Simulation summary

free-standing HfO2 slab (parent phase: tetragonal P42/nmc, orientation: (110), cation layers: 6), indexed using lattice parameters 3.6, 3.6 and 5.2 Å, applied biaxial strain of +1.5%, nothing adsorbed, symmetry-restricted geometry; one-shot HSE06 on r2SCAN+rVV10 orbitals and geometries (remark: not checked against measurements; keeps its phase only while its symmetry is held; the k-mesh can miss a band edge); electron affinity from the bulk CBM, averaged over both surfaces: 2.52 eV
unsupported (100) nanosheet comprising 4 cationic layers of antipolar Pbca-ZrO2, clean slab, indexed to a 10.1 × 5.3 × 5.1 Å bulk cell; one-shot HSE06 on r2SCAN+rVV10 orbitals and geometries (remark: not checked against measurements; the k-mesh can miss a band edge); electron affinity from the bulk CBM, averaged over both surfaces: 2.92 eV
unsupported 6-cation-layer Hf0.5Zr0.5O2 (-111) slab cleaved from the monoclinic P21/c phase, alternating Hf and Zr planes, bare surfaces; one-shot HSE06 on r2SCAN+rVV10 orbitals and geometries (remark: not checked against measurements; the k-mesh can miss a band edge); electron affinity from the bulk CBM, averaged over both surfaces: 2.50 eV
2-cation-layer brookite TiO2(010) slab in vacuum, clean slab, indexed to a 9.2 × 5.4 × 5.1 Å bulk cell; one-shot HSE06 on r2SCAN+rVV10 orbitals and geometries (remark: not checked against measurements; the film left that phase as it relaxed, and what it became depends on the search; one-shot gaps come out too wide in this compound; the k-mesh can miss a band edge); electron affinity E_vac − EC (avg. of both sides): 3.82 eV; theoretical E_gap (counting any surface states): 5.47 eV